First-principles data

formula & space group & theory & result \\
\hline
CuKSSeTeTi & P2$_{1}$/m & DFT-r2SCAN & modulus of the sulfur nuclear quadrupole coupling e²Qq/h 3.76 MHz; highest zero-field quadrupole resonance frequency of the S nuclei 1.93 MHz \\
CaFeO$_{12}$P$_{3}$Sn & R3c & r²SCAN+U & energy above the hull (EAH) 0.0 meV atom⁻¹; density ρ 3.50 g cm⁻³; DFT+SOC formation energy -2.503 eV/atom \\
Re2P5 & P-1 & DFT-r2SCAN & pressure derivative of the band gap -8.0 meV/GPa; calculated band gap volume deformation potential 1.39 eV; calculated derivative of the smallest direct gap with respect to ln V 1.39 eV; B 174 GPa \\
Nb14MoRh & P4/mmm & DFT-r2SCAN & D(E$_{F}$) 0.97 per eV per atom \\
AuInLaPd & R3m & DFT-r2SCAN & D(E$_{F}$) 0.61 per eV per atom \\
BaPRhSr & Amm2 & r²SCAN+rVV10 & average partial charge on barium by Bader partitioning 1.09 e; average partial charge on strontium by Bader partitioning 1.32 e; average partial charge on rhodium by Bader partitioning -1.05 e; average partial charge on phosphorus by Bader partitioning -1.37 e \\
Hf$_{2}$MnZr & P4/mmm & DFT-r2SCAN & ε″ (interband, 0.5 eV) 80; ε″ (interband, 0.75 eV) 61; ε″ (interband, 1 eV) 55; ε″ (interband, 1.25 eV) 36; ε″ (interband, 1.5 eV) 25; ε″ (interband, 2 eV) 15 \\
CaLiNpO$_{5}$ & C2/c & DFT-r2SCAN & NN Li–O separation 1.92 Å; NN Np–O separation 1.92 Å; NN Ca–O separation 2.28 Å \\
Mg$_{3}$PtRh$_{2}$Zn$_{3}$ & P-62m & DFT-r2SCAN & EFG V$_{zz}$ (Mg) -1.62 ×10²¹ V/m²; EFG asymmetry parameter η at the Mg site 0.87; modulus of the magnesium nuclear quadrupole coupling e²Qq/h 7.79 MHz; highest zero-field quadrupole resonance frequency of the Mg nuclei 2.10 MHz; EFG V$_{zz}$ (Rh) -9.52 ×10²¹ V/m²; EFG asymmetry parameter η at the Rh site 0.00 \\
Y2CuIn8 & P4/mmm & DFT-r2SCAN & reflectance at a wavelength of 450 nm 68 %; reflectance at a wavelength of 550 nm 71 %; reflectance at a wavelength of 633 nm 72 %; reflectance at a wavelength of 650 nm 72 % \\
C$_{16}$H$_{14}$N$_{4}$O$_{4}$ & P2$_{1}$/c & r²SCAN+rVV10 & NN C–H separation 1.08 Å; NN H–O separation 1.09 Å; NN C–N separation 1.15 Å; NN C–O separation 1.22 Å; NN C–C separation 1.38 Å \\
Fr2ICl & R-3m & DFT-HSE06 & calculated E$_{g}$ (direct) 4.61 eV; calculated fundamental gap including spin–orbit effects 4.26 eV; calculated spin-orbit-corrected direct band-gap energy 4.26 eV \\